{"compound": "a-SiO2 (4.1 OH/nm²)", "system": "band of the O-H stretch of hydrogen-bonded OH bonded to Si (one mode per cell) at the reacting site after the step O-H* + O-SiMe2(NMe2)* → (O)2SiMe2* + HNMe2 (earlier: SiMe2(NMe2)2 binds at O-H and loses NMe2 as HNMe2), 1.5 nm² supercell", "method": "rev-vdW-DF2", "remark": "such values missed their lab check in r2SCAN+rVV10; one small patch, and a learned potential made the glass; the product may have lower forms", "ω_harm [cm⁻¹]": 3395}
{"compound": "hydroxylated α-Al2O3(0001) surface with 15.3 bridging OH groups per nm²", "system": "band of the bend of OH bonded to two Al (the highest in wavenumber of 3 such; 4 modes per cell) at the reacting site before the step O-H* + O-HfCl3* → (O)2HfCl2* + HCl (earlier: HfCl4 binds at O-H and loses Cl as HCl), 1.4 nm² supercell", "method": "r2SCAN+rVV10", "remark": "such values missed their lab check in r2SCAN+rVV10", "harmonic vibrational frequency (intensity-weighted average) [cm⁻¹]": 946, "harmonic band position after H → D exchange [cm⁻¹]": 728}
{"compound": "β-Si3N4(0001) with 6.0 NH2 and 6.0 NH per nm²", "system": "band of the scissor of NH2 bonded to Hf and Si (the lower in wavenumber of 2 such; 2 modes per cell) at the reacting site after the step N-H* + Hf(OMe)4 → N-Hf(OMe)3* + MeOH, 1.5 nm² cell", "method": "r2SCAN+rVV10", "remark": "such values missed their lab check in r2SCAN+rVV10; the product may have lower forms", "harmonic vibrational frequency (intensity-weighted average) [cm⁻¹]": 1550, "harmonic band position after H → D exchange [cm⁻¹]": 1157}
{"compound": "clean Ru(0001) surface", "system": "band of the up-and-down vibration of H bonded to three Ru (one mode per cell) at the reacting site after the step H2O → OH* + H* (H2O dissociates at a bond to H), 1.0 nm² supercell", "method": "DFT-PBEsol", "remark": "such values missed their lab check in r2SCAN+rVV10; the product may have lower forms", "ω_harm [cm⁻¹]": 1144}
{"compound": "OH-covered β-Ga2O3(010) with 5.8 terminal OH nm⁻² and 5.8 bridging OH nm⁻²", "system": "band of the O-H stretch of hydrogen-bonded OH bonded to two Ga (the highest in wavenumber of 4 such; 2 modes per cell), 1.4 nm² supercell", "method": "DFT-PBEsol", "remark": "such values missed their lab check in r2SCAN+rVV10", "harmonic vibrational frequency (intensity-weighted average) [cm⁻¹]": 3192}
{"compound": "gaseous HfOF2⁺", "system": "doublet, cation of: difluorooxohafnium", "method": "ωB97X-D3(BJ)", "harmonic wave number ν̃ of vibration 1 of 6 in order of increasing energy [cm⁻¹]": 114, "harmonic wave number ν̃ of vibration 2 of 6 in order of increasing energy [cm⁻¹]": 167, "harmonic wave number ν̃ of vibration 3 of 6 in order of increasing energy [cm⁻¹]": 170, "harmonic wave number ν̃ of vibration 4 of 6 in order of increasing energy [cm⁻¹]": 704, "harmonic wave number ν̃ of vibration 5 of 6 in order of increasing energy [cm⁻¹]": 723, "harmonic wave number ν̃ of vibration 6 of 6 in order of increasing energy [cm⁻¹]": 741}
{"compound": "4H-silicon carbide", "system": "pair made of the C self-interstitial and H at an interstitial site, 4H polytype, charge +1, Cs symmetry, local vibrational mode: the 3rd highest of 6, a bend or wag of H across its bond to C", "method": "RPBE at r2SCAN's lattice", "harmonic vibrational wavenumber [cm⁻¹]": 1401}
{"compound": "cubic yttrium oxide", "space_group": "Ia-3", "system": "Si substituting for Y, charge +1, C2 symmetry, local vibrational mode: the 3rd highest of 4", "method": "PBEsol at r2SCAN's lattice", "remark": "its lab check passed, but had no case like this", "harmonic vibrational wavenumber [cm⁻¹]": 728}
{"compound": "GaAs(100)-(2×2), ending in As dimers with one H each", "system": "band of the bend of AsH bonded to As and two Ga (the higher in wavenumber of 2 such; 4 modes per cell), 1.3 nm² cell", "method": "DFT-PBEsol", "harmonic vibrational frequency (intensity-weighted average) [cm⁻¹]": 600}
{"compound": "monoclinic hafnium oxide", "system": "pair made of Sn substituting for Hf and H at an interstitial site, charge -1, C1 symmetry, local vibrational mode: the 3rd highest of 3", "method": "HSE06 at r2SCAN's lattice", "harmonic vibrational wavenumber [cm⁻¹]": 969}
{"compound": "otherwise H-covered Ge(110)", "system": "band of the bend of GeH bonded to two Ge (the higher in wavenumber of 2 such; one mode per cell) at the reacting site after the step GeH3* → GeH* + H2(g) (at two bonded surface atoms (Ge-GeH3 and Ge-H)), 1.4 nm² cell", "method": "rev-vdW-DF2", "remark": "the product may have lower forms", "ω_harm [cm⁻¹]": 512}
{"compound": "clean AlAs(110)", "system": "band of the As-H stretch of AsH bonded to three Al (one mode per cell) at the reacting site after the step AsH2C(CH3)3(g) → AsHC(CH3)3* + H* (at two bonded surface atoms (bare Al and bare As)), 1.4 nm² supercell", "method": "r2SCAN+rVV10", "remark": "the product may have lower forms", "ω_harm [cm⁻¹]": 2186, "Morse estimate of the anharmonic vibrational wave number [cm⁻¹]": 2105, "harmonic band position after H → D exchange [cm⁻¹]": 1556}
{"compound": "Si(100)-p(2×2) (clean, buckled dimers)", "system": "band of the skeletal bend at N bonded to two C, Hf and Si (mixed with the skeletal bend at Si bonded to N and three Si; Hf-N stretch of N bonded to two C, Hf and Si; one mode per cell) at the reacting site after the step Hf(NEtMe)4 → Hf(NEtMe)3* + NEtMe*, 1.2 nm² supercell", "method": "r2SCAN+rVV10", "remark": "the product may have lower forms", "ω_harm [cm⁻¹]": 502, "harmonic band position after H → D exchange [cm⁻¹]": 457}
{"compound": "GaN(10-10), with one NH2 on each top Ga and one H on each top N", "system": "band of the antisymmetric Ga-N stretch of NH bonded to three Ga (mixed with the skeletal bend at NH bonded to three Ga; skeletal bend at Ga bonded to four N; 11 modes per cell), 1.0 nm² cell", "method": "r2SCAN+rVV10", "remark": "less sure, as it couples to atoms that were held", "harmonic vibrational frequency (intensity-weighted average) [cm⁻¹]": 589, "harmonic band position after H → D exchange [cm⁻¹]": 555}
{"compound": "AlN(10-10) with NH2 and H coadsorbed one per site on all first-layer Al and N atoms respectively", "system": "band of the antisymmetric N-H stretch of weakly hydrogen-bonded NH2 bonded to Al (one mode per cell) at the reacting site after the step N-H* + Hf(NMe2)4 → N-Hf(NMe2)3* + HNMe2, 0.9 nm² supercell", "method": "rev-vdW-DF2", "remark": "the product may have lower forms", "ω_harm [cm⁻¹]": 3455}
{"compound": "Si0.5Ge0.5(100)-(2×1), with one H on each dimer atom", "system": "band of the torsion of CH3 bonded to N (mixed with the skeletal bend at Hf bonded to three N and Si; motion of the slab's own bonds; 4 modes per cell) at the reacting site after the step Si-H* + Hf(NMe2)4 → Si-Hf(NMe2)3* + HNMe2, 1.2 nm² cell", "method": "DFT-PBEsol", "remark": "one random arrangement of the alloy; the product may have lower forms", "harmonic vibrational frequency (intensity-weighted average) [cm⁻¹]": 296}